Computed values

With transition-state theory on ωB97M-V//r2SCAN+rVV10, we obtain for the reaction O-H* + Ru(EtCp)2 → O-Ru(EtCp)* + EtCpH (Ru(EtCp)2 = bis(ethylcyclopentadienyl)ruthenium) at a full inhibitor layer of HCOOH (bound by HCOOH + OH* → CHO2* + H2O; 4.1 per nm²), less one molecule per cell, on amorphous SiO2 with 4.1 OH per nm² (1.45 nm² cell, gas at 10 Pa) (remark: not checked against measurements; from a constrained structure, not a true saddle; one patch of a glass that a learned potential made; the slab has a lower form; with estimated vibrations) an Arrhenius activation energy for reaction from the adsorbed state (250 °C) of 3.18 eV, a lg(k/s⁻¹) for the reaction starting from the adsorbed state, 250 °C of -19.5, a log10 of the rate constant of the reverse reaction in s⁻¹ at 250 °C of 5.4 and a log10 of the reactive sticking probability at 250 °C of -29.7.
With r2SCAN + a Boltzmann size-effect model, we obtain for cubic Laves phase Al2La ((001)-oriented single crystal, current in the (001) plane at 90° to [110], completely diffuse boundary scattering at the surfaces) (remark: not checked against measurements; its bulk resistivity comes from a calculation that missed its lab check) a ρ(295 K) of a square wire, w = h = 5 nm of 83.9 μΩ-cm, a ρ(295 K) of a square wire, w = h = 10 nm of 67.1 μΩ-cm and a ρ(295 K) of a square wire, w = h = 20 nm of 58.9 μΩ-cm.
Calculations on the aqueous cleavage of the Sn-O bond of Sn(OH)3-OSn(OH)2CH3 (a cluster model of a tin-oxo resist) by acid hydrolysis with H3O⁺ (3 additional explicit water molecules, 1 M etchant, hydrolysis) with r2SCAN-D4/SMD//B3LYP-D4 (remark: this method missed its lab check; the metal has fewer neighbors than in many solids, so may react far more easily than its film; the metal may hold too few waters; ωB97M-V's barriers on metals are below measured ones; forms with a further bridge, which can be much lower, were left out) yield an activation free energy at 25 °C (largest rise from the reactants or any earlier minimum) of 62.4 kJ mol⁻¹ and a log10 of the per-bond transition state theory rate in s⁻¹ at 25 °C in 1 M etchant of 1.9.
With RPBE//rev-vdW-DF2, we obtain for the reaction 3 Pt(MeCp)(CH3)3(g) + SiHCl3(g) → Pt3Si(s) + 3 cyclo[C(CH2)CHCHCHCH](g) + 2 C2H4(g) + 5 CH4(g) + 3 HCl(g) (remark: this method missed its lab check, putting depositions too far uphill) an electronic energy change of the reaction, ΔE of -1.94 eV, a reaction free energy at 200 °C with each gas at 1 bar of -8.14 eV, a reaction free energy at 300 °C with each gas at 1 bar of -9.29 eV and a reaction free energy at 400 °C with each gas at 1 bar of -10.42 eV.
With r2SCAN+rVV10, we obtain for polar orthorhombic (space group No. 29) Hf0.5Zr0.5O2 with Sn on 6.25% of cation sites and uncompensated V_O on 3.12% of the O sublattice (unstressed, disorder represented by a single Hf15Zr15Sn2O62 quasirandom cell) (remark: not checked against measurements) an a-axis lattice parameter of 5.272 Å, a lattice constant b of 5.023 Å and a unit-cell dimension along the c axis of 5.081 Å.
Calculations on the surface reaction Al(CH3)2Cl* + Ti(CH3)Cl3* → Al(CH3)2Cl2* + Ti(CH3)Cl2* on the Al-terminated γ-TiAl(110) surface with RPBE//rev-vdW-DF2 (remark: the saddle is only one stage's, and another may be higher; DFT didn't follow the whole path) yield a barrier height from the separately adsorbed reactants of 0.69 eV.
Calculations on the etch step (*Ge)2(*GeF)SiF + HF(g) → (*Ge)2SiF2 + *GeHF (HF breaking the Si-Ge dimer bond) on Si0.5Ge0.5(100) 2×1 with a single F bonded to each dimer atom (four-coordinate silicon site, initial bond distances 1.59 Å to fluorine and 2.38, 2.39 and 2.46 Å to germanium, 1.22 nm² cell) with ωB97M-V//r2SCAN+rVV10 (remark: not checked against measurements; one random arrangement of the alloy) yield an E_ads before reaction (negative = bound) of -0.43 eV and a reaction energy from the separated reactants to the product of -1.81 eV.
Calculations on a Zn atom (bonded to 5 O; 3.57 Å from the defect) at an O vacancy (charge +2; the missing O was bonded to 3 In and 2 Zn; nearest metals In at 2.5 Å, In at 2.5 Å, Zn at 2.5 Å, In at 2.6 Å and Zn at 2.7 Å) in amorphous indium-zinc oxide (1:5 In:Zn) with r2SCAN (remark: such values missed their lab check; a learned potential made the glass; the sign means little, as η is near 1) yield a C_Q (e²qQ/h) of ⁶⁷Zn of -16.5 MHz and an electric field gradient asymmetry parameter of 0.95.
With PBEsol on HSE06 geometries, we obtain for a vacancy of Hf in HfSiO4 (space group I41/amd) (charge -1, spin 1/2, about C1 symmetry, nucleus: Hf with 8 O at 1.97 to 2.36 Å, 2.36 Å from the atom with the most spin) (remark: this charge is never the stable one; the isotropic part lacks core polarization) a Hf-177 isotropic HFCC of -10.3 MHz and a ¹⁷⁷Hf anisotropic hyperfine parameter b (A∥ = a + 2b) of -0.43 MHz.
With HSE06, we obtain for O-vacancy defect near the interface of an amorphous SiO2 film on amorphous InGaZnO4 (at a depth of 2.2 Å in amorphous InGaZnO4 from interface 2, with 1 Ga and 2 Zn nearest neighbors) (remark: one site in one model; one charge is only metastable; the glass itself may hold the carrier; the defect moves or rebonds away from this site; not converged with the cell's size; an unsure charge correction; a lower structure may be missing; this method missed its lab check; includes rebonding) a ΔQ between the relaxed geometries of charge states +2 and 0 of 34.0 amu^½ Å.
Calculations on CH3N(CH2)CH3* on Ni(111) with rev-vdW-DF2 yield a net charge of the adsorbed species by Bader analysis of -0.13 e, a work function change upon adsorption at one adsorbate per 0.85 nm² of -1.36 eV and a highest harmonic vibrational frequency of the adsorbate of 3027 cm^-1.
Calculations on CsCl-type NiAl(110) / 6.9 Cl atoms nm⁻² / CsCl-type NiAl(110) (stacking from bottom to top, close-packed rows parallel) with r2SCAN (remark: an idealized interface) yield a ⟨q_Bader⟩ of interlayer Cl of -0.76 e, a minimum Cl-Al distance of 2.30 Å and a minimum Cl-Ni distance of 2.36 Å.
Calculations on the cobalt–tantalum neutral-atom pair in isolation (energies in the center-of-mass system, collision at zero impact parameter, lowest state found) with scalar-relativistic LDA (remark: not checked against measurements; lacks spin-orbit coupling, which matters here) yield an internuclear separation at closest approach for E = 1 eV of 1.507 Å, an internuclear separation at closest approach for E = 3 eV of 1.467 Å, an internuclear separation at closest approach for E = 10 eV of 1.374 Å, an internuclear separation at closest approach for E = 30 eV of 1.234 Å and an internuclear separation at closest approach for E = 100 eV of 1.034 Å.
With ωB97X-D3(BJ), we obtain for the gas-phase reaction between CrO2Cl2 and H2O yielding the addition product CrO(OH)2Cl2 a r(H···O) in the product (cleaved bond) of 3.77 Å, a Mayer bond order between the formerly bonded H and O atoms in the product of 0.00, a new Cr–O bond length in the product of 1.74 Å, a Mayer bond order (MBO) of the newly formed Cr–O bond in the product of 1.25, a new H–O bond length in the product of 0.97 Å and a Mayer bond order (MBO) of the newly formed H–O bond in the product of 0.91.
Calculations on cyclo[C(CH(CH3)2)CHCH2C(CH3)CHCH]* on Ru(0001) with r2SCAN+rVV10//rev-vdW-DF2 (remark: the same calculation in rev-vdW-DF2 missed its lab check) yield an E_form using CH4 gas and H2 gas as references of 6.65 eV.
Calculations on an O atom (bonded to 2 In and 1 Ga; to 1 In and 2 Ga without the defect; 2.72 Å from the defect) at an O vacancy (charge +2; the missing O was bonded to 1 In and 2 Ga; nearest metals In at 2.1 Å, Ga at 2.2 Å, Ga at 2.3 Å, Ga at 2.7 Å and Ga at 3.2 Å) in amorphous indium-gallium oxide (1:1 In:Ga) with HSE06 on r2SCAN geometries (remark: such values missed their lab check; a learned potential made the glass; includes a lasting rearrangement of the glass) yield a ¹⁷O quadrupole coupling constant (C_Q) of 6.17 MHz.
With HSE06 on r2SCAN geometries, we obtain for a lattice As atom given an initial recoil energy in AsGa (space group F-43m, #216) (PKA bonded to 4 Ga, 144-atom supercell, T = 0 K, recoil about 3° off [100] and 52° from the direction to a bonded neighbor, impact parameter 1.9 Å with the Ga atom 4.3 Å ahead, single trajectory at a PKA energy of 13.1 eV) (remark: not checked against measurements) a stored energy E_stored of the displacement damage after structural relaxation of 7.62 eV.
Calculations on a hydrogen–vacancy defect pair (H_i–V_Ga) in wurtzite GaN (space group P6_3mc, #186) (charge -1, C1 but nearly Cs symmetry, local vibrational mode: the 2nd highest of 4, a bend or wag of H across its bond to N) with r2SCAN yield a H→D isotope shift of the defect's harmonic vibrational frequency of -261.7 cm^-1, a harmonic H/D frequency ratio with the defect's H replaced by D of 1.331 and a harmonic wavenumber shift Δν for ¹⁵N-for-¹⁴N substitution at one nitrogen atom 1.03 Å from the defect's hydrogen of -2.3 cm^-1.
Calculations on SiGe (space group F-43m) doped with 8.7×10²⁰ cm⁻³ C occupying 3.7% of the Ge sublattice (ordered alloy, neutral dopants in a periodic supercell, undoped r2SCAN lattice parameters, without SOC) with r2SCAN (remark: not checked against measurements) yield an energy shift on doping of the lowest component of the split conduction band minimum of -0.062 eV, a fraction of conduction-band-edge spectral weight in the lowest of the split levels of 83 %, a change in energy on doping of the second-lowest level arising from the conduction band edge splitting of 0.079 eV and a spectral weight (split conduction band edge, 2nd-lowest level) of 11 %.
With CCSD(T)//ωB97X-D3(BJ), we obtain for dissociative electron capture by LaF yielding La⁻ + F in the gas phase (remark: not checked against measurements; an atom's spin-orbit lowering may be too small) a reaction threshold energy from thermochemistry at 0 K of 6.22 eV.
With scalar-relativistic PBE0, we obtain for the arsenic–thallium neutral-atom pair in isolation (lowest-energy state found, with respect to the isolated atoms) (remark: not checked against measurements; lacks spin-orbit coupling, which matters here) a pair potential V(r) at r = 1.1 Å of 139.2 eV, a pair potential V(r) at r = 1.2 Å of 87.99 eV, a pair potential V(r) at r = 1.3 Å of 56.10 eV, a pair potential V(r) at r = 1.4 Å of 35.87 eV, a pair potential V(r) at r = 1.5 Å of 22.82 eV and a pair potential V(r) at r = 1.6 Å of 14.31 eV.
With a collision-limit estimate on ωB97M(2)//PBE0-D3(BJ), we obtain for the gas-phase reaction Hf(vinyl)(OMe)3 → Hf(OMe)3 + vinyl (remark: not checked against measurements) a common logarithm of an upper bound on the high-pressure-limit rate constant in s⁻¹ at 200 °C of -19.0, a common logarithm of an upper bound on the high-pressure-limit rate constant in s⁻¹ at 300 °C of -12.1 and a common logarithm of an upper bound on the high-pressure-limit rate constant in s⁻¹ at 400 °C of -7.2.
With r2SCAN, we obtain for polar orthorhombic HfO2 (space group 29) with cation-site Ni at 6.25% and compensating O vacancies on 3.12% of the O sublattice (unstressed, disorder represented by a single Hf30Ni2O62 quasirandom cell) a tr(ε^S)/3 (static, relative) of 21.1, a clamped static relative permittivity along a (long axis) of 18.7, an εb at fixed strain (static) of 22.1 and a static dielectric constant parallel to the polarization axis c at constant strain of 22.5.
Calculations on the aluminum–bromine neutral-atom pair in isolation (classical trajectories on the repulsive branch of the lowest potential curve found, Al impinging on stationary Br, laboratory impact energy) with scalar-relativistic r2SCAN (remark: not checked against measurements) yield an elastic stopping cross section at 134 eV of 177 eV Å², an elastic stopping cross section at 401 eV of 297 eV Å², an elastic stopping cross section at 1338 eV of 493 eV Å² and an elastic stopping cross section at 4013 eV of 676 eV Å².